Relaxed structures from a DFT study of an ordered monolayer of the sulfonic acid C18H38O3S (R-SO3H → RSO3* + H*, R = octadecyl, H* on a surface anion) on bare tetragonal SrTiO3(001), TiO2-ended

They can include metastable forms, forms that only their symmetry keeps from distorting, and reference structures, such as a clean host or a free molecule. Many lattices were held, and may come from another functional. Learned potentials proposed many of the starting structures, and made any amorphous part.

A slab (18 C, 38 H, 19 O, 1 S, 4 Sr and 6 Ti atoms), relaxed in rev-vdW-DF2 with the first 10 atoms held:
86
Lattice="5.5023 0 0 0 5.5023 0 0 0 54" pbc="T T F"
O 1.368 1.44 1.019
O 4.113 1.425 1.011
O 1.376 4.192 1.007
O 4.133 4.176 1
Ti 2.747 2.672 1.094
Ti 5.495 5.42 1.092
Sr 5.501 2.709 2.84
Sr 2.739 5.46 2.839
O 5.492 0.015 2.94
O 2.755 2.787 2.94
O 4.025 4.24 4.802
O 4.207 1.48 4.907
Ti 2.771 2.717 4.936
O 1.293 4.073 4.905
Ti 5.481 5.434 4.928
O 1.441 1.332 5.034
Sr 2.768 5.467 6.849
Sr 5.5 2.738 6.859
O 2.915 2.923 6.882
O 5.332 5.335 6.885
O 1.349 1.4 8.416
O 4.067 1.323 8.705
O 1.422 4.178 8.718
Ti 2.76 2.586 8.796
Ti 0.151 5.483 8.793
O 4.241 4.006 9.29
H 4.696 3.555 10.052
O 0.451 0.527 10.776
O 2.247 2.253 10.809
S 0.984 1.758 11.435
O 5.482 2.799 11.598
H 2.362 4.876 12.18
H 3.538 0.58 12.729
C 2.576 0.102 12.983
C 1.473 1.159 13.034
H 0.541 0.744 13.454
H 1.757 2.046 13.623
H 3.76 3.17 13.591
C 2.648 4.882 14.331
C 3.782 3.867 14.449
H 4.758 4.386 14.37
H 1.682 4.365 14.501
H 4.804 1.356 15.097
H 2.735 0.12 15.151
H 2.737 2.58 15.841
C 3.717 3.095 15.769
C 4.831 2.067 15.945
H 0.312 2.575 15.885
H 3.737 3.809 16.615
H 0.381 5.08 16.564
H 3.768 0.758 17.3
C 4.743 1.285 17.254
C 0.37 0.269 17.429
H 1.343 0.799 17.403
H 1.441 3.277 18.034
H 4.744 1.989 18.108
H 4.803 4.423 18.739
C 0.269 4.963 18.721
C 1.408 3.961 18.904
H 2.375 4.503 18.898
H 2.488 1.466 19.515
H 0.244 0.151 19.587
H 0.331 2.596 20.192
C 1.295 3.144 20.191
C 2.439 2.148 20.386
H 3.402 2.696 20.395
H 3.523 5.159 21.012
H 1.253 3.829 21.059
H 1.352 0.774 21.655
C 2.312 1.327 21.669
C 3.459 0.34 21.882
H 4.418 0.894 21.902
H 2.252 2.012 22.537
H 4.558 3.365 22.51
H 2.369 4.457 23.137
C 3.323 5.019 23.164
C 4.479 4.042 23.383
H 5.432 4.606 23.417
H 3.25 0.199 24.033
H 0.118 1.561 24.014
H 3.396 2.639 24.618
C 4.343 3.209 24.658
C 0.01 2.248 24.87
H 0.959 2.8 24.972
H 4.254 3.887 25.527
H 5.381 1.637 25.776

A slab (36 C, 76 H, 54 O, 2 S, 12 Sr and 18 Ti atoms), relaxed in rev-vdW-DF2 with the first 30 atoms held:
198
Lattice="-5.5023 11.0046 0 -5.5023 -5.5023 0 0 0 54" pbc="T T F"
O -4.134 -4.062 1.019
O -6.871 -1.326 1
O -4.126 -1.311 1.007
O -1.369 -1.326 1
O -6.892 1.425 1.011
O -4.134 1.44 1.019
O -1.39 1.425 1.011
O -9.629 4.192 1.007
O -6.871 4.176 1
O -4.126 4.192 1.007
O -6.892 6.927 1.011
O -4.134 6.943 1.019
Ti -5.51 -0.082 1.092
Ti -8.258 2.672 1.094
Ti -2.755 2.672 1.094
Ti -5.51 5.42 1.092
Ti -8.258 8.175 1.094
Ti -5.51 10.922 1.092
Sr -5.503 -2.794 2.84
Sr -2.763 -0.042 2.839
Sr -5.503 2.709 2.84
Sr -8.266 5.46 2.839
Sr -2.763 5.46 2.839
Sr -5.503 8.211 2.84
O -2.747 -2.715 2.94
O -5.512 0.015 2.94
O -0.01 0.015 2.94
O -8.249 2.787 2.94
O -2.747 2.787 2.94
O -5.512 5.518 2.94
O -6.791 1.505 4.845
O -1.259 1.478 4.835
O -6.763 6.998 4.813
O -6.971 -1.272 4.905
O -1.457 -1.266 4.937
Ti -5.537 -0.04 4.944
Ti -0.041 -0.027 4.886
O -4.034 1.302 4.891
Ti -8.27 2.697 4.88
O -6.977 4.236 4.944
O -9.529 6.79 4.907
O -4.029 6.801 4.891
O -4.202 -1.451 5.006
Ti -2.764 2.701 4.951
O -9.72 4.059 4.985
O -4.208 4.058 5.037
Ti -5.551 5.481 4.962
Ti -8.259 8.191 4.961
Sr -5.552 -2.765 6.893
Sr -2.812 -0.034 6.862
O -5.604 0.12 6.85
O -0.064 0.121 6.914
O -2.586 2.613 6.888
O -8.229 2.687 6.886
Sr -5.547 2.694 6.876
Sr -8.29 5.482 6.902
Sr -2.777 5.462 6.869
O -5.625 5.686 6.898
O -8.102 8.112 6.892
Sr -5.541 8.217 6.894
O -4.176 -1.405 8.45
O -4.164 4.096 8.441
O -4.019 1.345 8.715
Ti -8.286 2.664 8.726
O -6.938 4.245 8.742
Ti -5.495 10.895 8.741
O -6.909 -1.291 8.752
O -1.404 -1.265 8.772
Ti -5.614 -0.035 8.838
Ti -2.907 2.734 8.846
O -9.665 4.103 8.819
O -9.533 6.865 8.819
Ti -2.934 -2.684 8.856
O -6.792 1.476 8.924
Ti -5.516 5.352 8.859
O -4.052 6.861 8.853
O -6.697 7.061 9.242
O -1.204 1.525 9.274
H -6.062 7.678 9.667
H -6.211 -3.447 9.953
H -8.016 0.39 10.665
O -5.037 -0.412 10.787
O -3.264 3.225 10.816
O -5.101 4.894 10.808
O -3.223 -2.126 10.861
H -7.88 2.919 11.298
O -5.522 -2.711 11.524
S -4.518 -1.658 11.453
S -3.95 4.316 11.583
C -8.282 0.148 11.706
H -4.367 7.083 12.041
H -7.392 -0.271 12.202
H -3.099 0.601 12.181
H -7.59 5.419 12.162
C -8.87 1.346 12.45
C -7.976 2.585 12.356
H -6.942 2.34 12.667
O -4.361 3.878 12.893
H -9.529 4.011 12.871
C -4.115 -1.096 13.088
C -3.06 0.017 13.117
H -2.052 -0.431 13.173
C -8.504 3.745 13.201
C -7.596 4.974 13.176
H -2.068 2.504 13.442
H -6.56 4.646 13.368
H -6.845 7.696 13.376
H -5.082 -0.748 13.488
H -3.518 6.583 13.511
H -3.821 -1.999 13.646
H -8.958 6.477 13.974
H -4.287 1.461 14.131
H -8.606 3.392 14.247
C -7.969 6.035 14.213
C -3.311 0.967 14.292
C -6.913 7.137 14.332
H -7.092 -0.818 14.357
C -2.24 2.048 14.434
H -5.923 6.66 14.474
H -1.276 1.591 14.732
H -5.888 9.676 14.701
H -6.63 1.559 15.133
H -3.402 0.393 15.235
H -3.656 3.49 15.173
H -8.084 5.547 15.201
H -2.626 -2.376 15.343
C -7.2 -1.155 15.408
C -2.639 3.143 15.426
C -7.161 8.108 15.486
H -6.187 -1.458 15.74
C -6.055 9.149 15.661
H -5.061 -4.814 15.933
H -3.194 5.824 15.904
H -5.101 8.633 15.89
H -6.088 3.978 16.025
C -7.685 0.027 16.247
C -6.749 1.235 16.187
H -7.276 7.534 16.425
H -1.819 -0.33 16.511
H -5.739 0.929 16.523
H -2.695 2.729 16.451
C -0.861 -0.83 16.75
H -8.203 2.772 16.666
C -5.282 -5.267 16.919
H -4.486 -2.633 16.951
C -7.218 2.419 17.032
C -6.226 3.584 17.052
H -5.36 6.27 17.188
H -7.807 -0.291 17.301
H -9.839 5.263 17.25
H -5.234 3.203 17.364
H -1.161 1.747 17.589
H -7.58 5.177 17.631
H -6.53 9.656 17.713
H -3.996 -0.345 17.817
C -5.681 -4.162 17.896
C -4.677 -3.014 17.974
C -6.64 4.715 17.993
H -7.389 2.075 18.072
C -5.573 5.796 18.166
H -3.701 -3.393 18.339
H -6.131 -1.506 18.505
H -4.625 5.321 18.485
H -4.616 8.398 18.454
H -3.513 2.007 18.607
H -5.836 -4.592 18.904
C -5.139 -1.854 18.857
C -4.163 -0.678 18.861
H -6.895 7.369 18.852
H -6.882 4.288 18.986
H -3.176 -1.021 19.229
C -5.964 6.868 19.184
H -5.62 0.85 19.339
C -4.881 7.922 19.418
C -4.627 0.514 19.698
C -3.651 1.691 19.658
H -9.469 5.029 19.655
H -3.957 7.425 19.773
H -5.293 -2.214 19.893
H -2.657 1.349 20.003
H -6.212 6.38 20.147
H -6.229 9.484 20.072
H -5.088 3.255 20.162
H -3.391 3.721 20.432
C -5.293 9.003 20.419
C -4.105 2.884 20.497
C -9.729 4.576 20.631
H -4.773 0.193 20.748
H -8.878 7.253 20.791
H -8.798 4.104 21.001
H -5.602 -4.878 21.244
H -5.54 8.53 21.39
H -4.2 2.606 21.56
C -10.157 5.68 21.6
C -9.102 6.775 21.759
H -8.157 6.362 22.147
H -3.932 -3.442 22.454
H -10.384 5.233 22.585

A slab (36 C, 76 H, 54 O, 2 S, 12 Sr and 18 Ti atoms), relaxed in rev-vdW-DF2 with the first 30 atoms held:
198
Lattice="-5.5023 11.0046 0 -5.5023 -5.5023 0 0 0 54" pbc="T T F"
O -4.134 -4.062 1.019
O -6.871 -1.326 1
O -4.126 -1.311 1.007
O -1.369 -1.326 1
O -6.892 1.425 1.011
O -4.134 1.44 1.019
O -1.39 1.425 1.011
O -9.629 4.192 1.007
O -6.871 4.176 1
O -4.126 4.192 1.007
O -6.892 6.927 1.011
O -4.134 6.943 1.019
Ti -5.51 -0.082 1.092
Ti -8.258 2.672 1.094
Ti -2.755 2.672 1.094
Ti -5.51 5.42 1.092
Ti -8.258 8.175 1.094
Ti -5.51 10.922 1.092
Sr -5.503 -2.794 2.84
Sr -2.763 -0.042 2.839
Sr -5.503 2.709 2.84
Sr -8.266 5.46 2.839
Sr -2.763 5.46 2.839
Sr -5.503 8.211 2.84
O -2.747 -2.715 2.94
O -5.512 0.015 2.94
O -0.01 0.015 2.94
O -8.249 2.787 2.94
O -2.747 2.787 2.94
O -5.512 5.518 2.94
O -6.756 1.484 4.833
O -1.258 1.498 4.812
O -6.79 7.008 4.842
O -6.964 -1.261 4.937
O -1.476 -1.266 4.938
Ti -5.545 -0.027 4.888
O -4.023 1.284 4.907
Ti -8.264 2.698 4.947
O -6.971 4.233 4.92
Ti -5.534 5.465 4.948
O -9.532 6.8 4.894
O -4.026 6.8 4.879
Ti -8.271 8.2 4.879
O -4.22 -1.445 4.988
Ti -0.05 -0.022 4.961
Ti -2.757 2.686 4.961
O -4.205 4.047 5.007
O -9.71 4.055 5.041
Sr -5.542 -2.79 6.896
Sr -2.786 -0.022 6.909
O -5.571 0.124 6.916
O -0.136 0.177 6.898
O -8.094 2.589 6.889
O -2.601 2.612 6.893
Sr -5.549 2.74 6.894
Sr -8.276 5.467 6.868
Sr -2.816 5.469 6.865
O -5.582 5.647 6.851
O -8.222 8.191 6.885
Sr -5.548 8.199 6.876
O -9.667 4.097 8.432
O -4.169 4.108 8.454
O -1.433 -1.267 8.749
Ti -5.493 -0.108 8.743
O -6.889 4.202 8.697
Ti -8.291 8.159 8.722
O -4.159 -1.396 8.817
O -6.902 -1.269 8.777
O -4.034 1.367 8.817
Ti -8.396 2.739 8.835
Ti -5.62 5.47 8.848
O -9.572 6.864 8.826
O -4.021 6.863 8.76
Ti -2.934 2.823 8.857
O -6.804 6.97 8.931
Ti -5.513 10.847 8.855
O -1.2 1.551 9.245
O -6.703 1.522 9.291
H -6.061 -3.328 9.649
H -6.21 2.048 9.973
O -8.621 3.376 10.777
O -10.611 4.863 10.825
O -5.071 5.067 10.799
O -3.23 3.38 10.861
H -8.054 6.532 11.257
S -4.518 3.843 11.471
O -5.503 2.777 11.585
S -9.69 3.991 11.625
H -4.152 -4.047 11.915
H -1.943 -1.901 11.975
H -3.184 6.204 12.201
C -8.663 6.549 12.179
O -4.882 8.512 12.425
H -3.537 -1.732 12.749
C -8.834 5.13 12.713
H -1.146 0.369 12.83
C -2.498 -2.08 12.915
H -7.867 4.645 12.914
H -7.514 -0.405 12.951
C -4.075 4.439 13.088
C -3.015 5.543 13.069
C -7.997 7.43 13.241
H -7.538 2.521 13.437
H -6.95 7.104 13.381
H -5.028 4.807 13.501
H -2.679 0.691 13.65
H -9.429 5.123 13.642
H -3.771 3.547 13.662
H -5.695 -2.906 13.786
C -1.685 0.217 13.785
C -1.849 -1.281 14.047
H -8.51 7.275 14.212
H -6.354 9.29 14.241
C -8.605 0.881 14.347
C -7.569 2.004 14.413
H -4.112 6.834 14.389
H -6.556 1.581 14.551
H -6.788 4.651 14.647
C -6.221 -3.094 14.743
H -1.702 2.91 14.652
H -4.798 -0.706 14.786
C -0.933 0.906 14.926
H -2.435 -1.427 14.976
H -5.448 -5.087 15.056
H -3.013 5.734 15.241
H -8.894 3.418 15.365
C -7.878 3.007 15.529
C -6.878 4.159 15.633
H -6.28 -0.478 15.722
H -6.258 6.873 15.687
C -5.276 -0.943 15.757
H -3.884 1.452 15.772
C -5.435 -2.457 15.89
H -1.472 0.731 15.878
H -5.871 3.762 15.86
H -4.433 -2.929 15.954
H -7.929 2.477 16.501
H -8.282 5.587 16.453
H -5.343 1.66 16.747
H -2.954 3.618 16.728
C -7.257 5.222 16.666
C -6.292 6.408 16.691
H -5.707 9.151 16.744
H -5.938 -2.689 16.85
C -4.332 1.21 16.757
H -3.458 -0.767 16.925
C -4.466 -0.308 16.889
H -5.266 6.044 16.891
H -7.692 7.832 17.53
H -7.493 0.292 17.669
C -3.383 3.378 17.722
H -4.396 3.825 17.732
H -7.306 4.761 17.672
C -6.661 7.473 17.724
C -5.704 8.666 17.74
H -5.12 -5.097 17.862
H -4.943 -0.55 17.859
H -2.489 1.41 17.877
C -3.502 1.859 17.865
H -4.67 8.303 17.898
H -6.51 2.496 18.631
H -1.582 -0.947 18.66
C -7.926 0.053 18.661
H -3.439 6.001 18.664
H -6.688 7.012 18.731
H -7.023 -1.908 18.805
H -3.951 1.619 18.848
C -2.535 4.037 18.811
C -10.599 5.394 18.843
C -6.047 9.699 18.813
H -4.524 -2.877 19.016
H -9.559 5.033 18.969
C -6.969 2.229 19.598
H -7.962 2.708 19.636
H -6.071 0.264 19.746
C -7.081 0.712 19.752
H -0.962 1.245 19.834
H -2.965 3.798 19.803
H -6.043 9.207 19.805
C -5.422 -4.61 19.952
C -4.48 -3.406 19.989
H -8.938 7.244 20.09
H -3.91 -0.693 20.157
H -6.35 2.674 20.395
H -7.514 0.469 20.741
H -5.389 -5.129 20.93
H -5.84 -2.078 21.023
C -4.792 -2.421 21.116
C -3.862 -1.208 21.137
H -2.813 -1.549 21.243
H -3.357 1.561 21.269
H -4.731 -2.947 22.089
C -4.182 -0.207 22.248
H -5.236 0.112 22.156
C -3.27 1.02 22.227
H -2.212 0.732 22.343
H -3.517 1.727 23.034
H -4.102 -0.714 23.227

A slab (36 C, 76 H, 54 O, 2 S, 12 Sr and 18 Ti atoms), relaxed in rev-vdW-DF2 with the first 30 atoms held:
198
Lattice="-5.5023 11.0046 0 -5.5023 -5.5023 0 0 0 54" pbc="T T F"
O -4.134 -4.062 1.019
O -6.871 -1.326 1
O -4.126 -1.311 1.007
O -1.369 -1.326 1
O -6.892 1.425 1.011
O -4.134 1.44 1.019
O -1.39 1.425 1.011
O -9.629 4.192 1.007
O -6.871 4.176 1
O -4.126 4.192 1.007
O -6.892 6.927 1.011
O -4.134 6.943 1.019
Ti -5.51 -0.082 1.092
Ti -8.258 2.672 1.094
Ti -2.755 2.672 1.094
Ti -5.51 5.42 1.092
Ti -8.258 8.175 1.094
Ti -5.51 10.922 1.092
Sr -5.503 -2.794 2.84
Sr -2.763 -0.042 2.839
Sr -5.503 2.709 2.84
Sr -8.266 5.46 2.839
Sr -2.763 5.46 2.839
Sr -5.503 8.211 2.84
O -2.747 -2.715 2.94
O -5.512 0.015 2.94
O -0.01 0.015 2.94
O -8.249 2.787 2.94
O -2.747 2.787 2.94
O -5.512 5.518 2.94
O -1.281 1.478 4.849
O -4.018 6.797 4.823
O -6.967 -1.279 4.939
O -1.441 -1.283 4.933
Ti -0.039 -0.012 4.879
O -4.03 1.295 4.88
O -6.775 1.502 4.854
Ti -8.28 2.684 4.947
Ti -2.793 2.71 4.883
O -9.545 6.805 4.851
O -6.774 6.963 4.862
Ti -8.283 8.219 4.947
O -4.203 -1.438 4.98
Ti -5.553 -0.02 4.965
O -4.199 4.046 4.956
O -9.689 4.067 4.994
Ti -5.534 5.49 4.956
O -6.941 4.218 5.066
Sr -8.318 5.546 6.849
O -5.53 -5.365 6.856
Sr -5.544 -2.758 6.872
Sr -2.809 -0.041 6.878
O -5.589 0.131 6.888
Sr -5.54 2.688 6.921
O -2.716 2.678 6.87
Sr -2.778 5.443 6.906
O -5.355 5.703 6.907
O -8.188 8.141 6.852
Sr -5.577 8.274 6.882
O -8.293 2.499 6.955
O -6.91 4.183 8.439
O -4.138 -1.448 8.461
O -1.385 -1.284 8.718
Ti -0.131 0.05 8.701
Ti -2.839 2.711 8.716
O -9.694 4.053 8.682
O -6.907 -1.292 8.767
O -4.01 1.315 8.831
Ti -8.317 2.932 8.834
O -4.149 4.09 8.755
Ti -5.606 5.456 8.823
O -9.508 6.802 8.836
O -6.739 6.958 8.842
Ti -5.438 -0.216 8.887
O -1.273 1.48 8.921
Ti -8.286 8.159 8.868
O -6.677 1.493 9.184
O -3.897 6.735 9.259
H -3.268 6.146 9.732
H -6.181 1.904 9.937
H -2.461 0.501 10.749
O -3.101 -2.271 10.793
O -7.968 3.546 10.798
O -5.971 5.026 10.843
O -4.962 -0.618 10.86
S -6.679 3.878 11.492
S -3.794 -1.207 11.602
O -5.827 2.706 11.635
H -2.147 2.871 11.71
C -2.615 0.123 11.774
H -1.684 -0.357 12.12
H -7.673 6.368 12.107
H -4.13 1.506 12.463
C -3.107 1.205 12.737
C -2.193 2.437 12.731
H -6.223 8.601 12.675
O -4.165 -1.707 12.901
H -7.004 -0.358 12.858
H -1.153 2.143 12.97
C -7.207 4.473 13.09
C -7.453 5.987 13.119
H -5.33 6.42 13.194
H -8.1 3.869 13.312
H -3.649 3.896 13.401
H -10.72 5.303 13.628
C -2.656 3.518 13.716
H -8.351 6.19 13.722
C -6.255 6.717 13.725
C -6.394 8.237 13.708
C -7.164 -0.828 13.848
H -3.158 0.785 13.758
H -6.408 4.177 13.787
H -7.432 8.518 13.966
H -6.181 -1.24 14.136
H -6.156 1.716 14.128
H -8.486 0.762 14.522
H -4.395 8.595 14.471
H -4.521 -3.518 14.571
C -5.512 10.447 14.636
H -2.807 3.053 14.712
C -5.434 8.923 14.677
H -1.062 -0.241 14.776
H -6.136 6.372 14.772
C -7.566 0.245 14.862
C -6.454 1.274 15.098
H -3.611 -1.299 15.432
H -5.286 3.762 15.411
H -5.554 0.748 15.473
C -4.694 -3.85 15.611
H -9.09 5.292 15.563
H -7.714 2.936 15.691
C -10.139 5.629 15.684
H -5.656 8.574 15.705
H -7.828 -0.235 15.827
H -5.717 -3.51 15.867
C -6.834 2.385 16.08
H -8.163 7.517 16.249
H -2.643 0.934 16.324
C -5.702 3.378 16.363
C -3.683 -3.162 16.528
C -3.758 -1.636 16.476
H -4.694 6 16.504
H -10.44 5.289 16.694
H -4.78 -1.313 16.755
H -4.859 2.847 16.844
H -7.006 5.057 16.774
H -7.17 1.937 17.034
H -1.721 -1.264 17.109
H -1.781 3.15 17.242
C -6.132 4.556 17.239
C -2.745 -0.948 17.391
C -2.834 0.578 17.356
C -5.031 5.592 17.476
H -3.834 -3.505 17.572
H -3.871 0.884 17.593
H -4.138 8.247 17.586
H -4.144 5.094 17.914
H -6.388 7.203 17.977
H -6.361 -0.145 18.139
H -0.833 0.956 18.09
H -6.495 4.175 18.213
C -1.869 1.271 18.319
C -1.951 2.798 18.28
H -2.892 -1.3 18.432
C -5.469 6.74 18.387
H -2.979 3.116 18.543
C -4.402 7.819 18.573
H -9.035 4.96 18.669
H -5.43 -2.349 18.959
H -8.974 1.852 18.955
H -5.404 2.081 19.028
H -5.764 9.404 19.146
C -6.457 -2.021 19.217
C -6.522 -0.494 19.178
H -2.071 0.921 19.351
H -5.754 6.331 19.375
H -7.543 -0.163 19.453
C -4.825 8.948 19.515
C -9.26 4.531 19.665
H -8.384 7.169 19.728
H -4.489 -0.151 19.827
H -8.315 4.068 20.011
C -5.507 0.184 20.101
C -5.578 1.71 20.051
H -5.094 -4.887 20.29
H -6.635 -2.369 20.253
H -6.571 2.071 20.368
H -5.064 8.525 20.511
C -9.645 5.659 20.623
H -4.826 2.175 20.708
C -8.572 6.744 20.732
H -7.618 6.279 21.044
H -5.67 -0.163 21.138
H -4.371 -2.643 21.404
H -9.845 5.238 21.627
C -3.434 -3.139 21.704
H -2.647 -2.369 21.746
H -3.576 -3.529 22.725
